DFT results

Formula  Space group  Case  Method  Result
Y2SiTe  R-3m  -  r²SCAN  shear modulus μ 42 GPa; elastic modulus 103 GPa
BaThN2  R-3m  -  r²SCAN  ΔEf -1.40 eV/atom
Co2Al3  I4/mmm  -  r²SCAN  bulk elastic modulus 161 GPa
LaNi  Cmcm  (010) facet, NSP calculation  r²SCAN  electron work function 2.32 eV